C1 Ge3 La5 (P6₃/mcm, no. 193) by r2SCAN meta-GGA → wavelength of the reflectance dip 670 nm, reflectance at the dip 42 %